Calculated properties

[r2SCAN+rVV10 with HSE06 band edges] RuB2(110) (Pmmn)/GaN(11-20) (P6_3mc) (remark: this method failed a lab check: a barrier's change between two metals on one substrate): electron barrier = 0.896 eV, hole barrier = 2.30 eV
[r2SCAN+rVV10 with HSE06 band edges] Nb(100) (Im-3m)/TbN(100) (Fm-3m) (remark: this method failed a lab check: a barrier's change between two metals on one substrate; 4f levels left out): electron barrier = -0.285 eV, hole barrier = 1.01 eV
[r2SCAN+rVV10 with HSE06 band edges] NdSb(100) (Fm-3m)/GeSe(100) (Pnma) (remark: this method failed a lab check: a barrier's change between two metals on one substrate; 4f levels left out): electron barrier = 0.739 eV, hole barrier = 0.593 eV
[r2SCAN+rVV10 with HSE06 band edges] TaN(100) (Fm-3m)/CaCN2(11-20) (R-3m) (remark: this method failed a lab check: a barrier's change between two metals on one substrate): electron barrier = 1.31 eV, hole barrier = 3.55 eV
[r2SCAN+rVV10 with HSE06 band edges] Fm-3m TiN(100) on R-3m LaCuO2(01-12) (remark: this method failed a lab check: a barrier's change between two metals on one substrate): electron barrier = 0.713 eV, hole barrier = 3.10 eV
[r2SCAN+rVV10 with HSE06 band edges] 1L MoS2 supported on TaSe2 (remark: this method failed a lab check: a barrier's change between two contacts, against spectra): electron barrier = 1.32 eV, hole barrier = 0.754 eV
[r2SCAN+rVV10 with HSE06 band edges] ThSe(100) (Fm-3m)/Al4C3(0001) (R-3m) (remark: this method failed a lab check: a barrier's change between two metals on one substrate): electron barrier = 0.447 eV, hole barrier = 1.70 eV
[r2SCAN+rVV10 with HSE06 band edges] NiSi(001) (Pnma)/WS2(0001) (P6_3/mmc) (remark: this method failed a lab check: a barrier's change between two metals on one substrate): electron barrier = 0.488 eV, hole barrier = 1.02 eV